First-principles data

PET-MAD-S 1.6 (machine-learned potential) gives Ca_{Sr} in Ga1 In3 Pd4 Sr2 in P-4m2 (site fraction 1/8) a substitution energy of 0.21 eV.
HSE06 predicts that a (010) film of Be1 Te2 Zn1 (film thickness ca. 8 Å, Miller–Bravais indices {11-20} in the hexagonal parent, Se substitution at the outermost Te positions) has a theoretical smallest direct gap of 3.397 eV.
SCAN+rVV10 predicts that As1 Cd1 P1 Si1 in Cc (remark: doubtful: it includes the strain energy of another functional's geometry) has a formation energy of -0.20 eV per atom.
HSE06 gives Sn substituting for Pb (next to 2 S and 4 Se) in Pb7S2Se2Te3 in P-1 (1 in 14) a theoretical widest gap near the Fermi level of 0.990 eV and a theoretical gap between filled and empty levels of 0.990 eV.
TASK gives a sheet of GaAlSe3 in Cmc21 (1 layer) an electron affinity of 3.23 eV.
r²SCAN+D3(BJ) predicts that neutral V_{Cu} (11-fold site) in Cu2 Te1 in C2/m (24-atom supercell, Te-rich conditions) has a formation energy of 0.14 eV.
LDA gives Ba4 Br2 Cl1 Cu2 I1 O4 in Amm2 (remark: doubtful: it relaxed to a cell whose proportions differ from the given one's by over 8%) a density of states within about 0.4 eV of the Fermi level of 0.264 states/eV per atom and an energy of mixing from Ba2CuO2ClBr and Ba2CuO2IBr in the I4mm structure of 13.61 meV/atom.
PBEsol gives Al1 Cs2 F1 H4 in P4/mmm a formation energy of -0.86 eV per atom.